Computed values

compound, system, method, remark, log10 of the high-pressure-limit rate constant (cm³ molecule⁻¹ s⁻¹) at 100 °C, log10 of the high-pressure-limit rate constant (cm³ molecule⁻¹ s⁻¹) at 200 °C, log10 of the high-pressure-limit rate constant (cm³ molecule⁻¹ s⁻¹) at 300 °C, log10 of the high-pressure-limit rate constant (cm³ molecule⁻¹ s⁻¹) at 400 °C
gas-phase reaction Hf(MeCp)2(CH3)2 + HOSiH2OSiH2OH → Hf(OSiH2OSiH2OH)(MeCp)2(CH3) + CH4, path: direct proton transfer from the second OH; second reactant: a molecular model of a pair of neighbouring silanols; surface modeled: silica, transition-state theory with Eckart tunneling on ωB97M-V//ωB97X-D3(BJ), not checked against measurements, -19.8, -19.4, -19.2, -19.0